Calculated properties

Calculations on an O vacancy defect (v_O) in polar orthorhombic hafnium oxide (space group Pca2_1, #29) (lowest-energy structure taken separately for each charge) with DFT-r2SCAN (remark: not checked against measurements) yield a V_rel (q = 0) of -2.1 Å³, a biaxial strain coefficient of the formation energy, (001) plane, tensile strain positive, charge state q = 0 of 11 meV/% and a dE_f/dε (uniaxial stress ∥ [100], tensile ε > 0, q = 0) of 7 meV/%.
With r2SCAN (VASP), we obtain for Si-site C at the (111) ISF in silicon (space group Fd-3m, #227) (q = 0) a relaxation volume far from the fault of -24.7 Å³.
With DD-r2SCAN, we obtain for F at an interstitial site (F_i) in 4H-silicon carbide (lowest-energy structure taken separately for each charge) (remark: not checked against measurements) a relaxation volume in charge state +1 with the Fermi level at the valence band maximum of 10.0 Å³, an Ω_rel for q = +1 with EF at the conduction-band minimum of 10.5 Å³, a strain derivative of the defect formation energy, dE_f/dε, for biaxial tension in the (001) plane, q = +1, EF at the VBM of -88 meV/%, a strain sensitivity of the defect formation energy under [100] uniaxial tensile stress, signed minimum over orientations (q = +1, Fermi level at VBM) of -37 meV/% and a formation energy change per unit tensile strain under [100] uniaxial stress, highest value over orientations, q = +1, EF at the valence band maximum of -31 meV/%.
With DFT-r2SCAN, we obtain for Hf on In's site next to a vacancy of Ga in InGaZnO4 (space group P2/m) (with its cations ordered, in its lowest form at each charge) (remark: not checked against measurements) a relaxation volume in charge state -2 with the Fermi level at the valence band maximum of 0.0 Å³, an Ω_rel for q = -2 with EF at the conduction-band minimum of -6.3 Å³, a strain derivative of the defect formation energy, dE_f/dε, for biaxial tension in the (001) plane, q = -2, EF at the VBM of -211 meV/% and a dE_f/dε (uniaxial stress ∥ [100], tensile ε > 0, q = -2, EF = E_VBM) of -26 meV/%.
Calculations on Pd incorporated on the Ga sublattice (Pd_Ga) in hexagonal gallium nitride (lowest-energy structure taken separately for each charge) with DD-r2SCAN (remark: not checked against measurements) yield a relaxation volume in charge state +1 with the Fermi level at the valence band maximum of 4.8 Å³, an Ω_rel for q = +1 with EF at the conduction-band minimum of 10.8 Å³, a strain derivative of the defect formation energy, dE_f/dε, for biaxial tension in the (001) plane, q = +1, EF at the VBM of -193 meV/% and a dE_f/dε (uniaxial stress ∥ [100], tensile ε > 0, q = +1, EF = E_VBM) of -65 meV/%.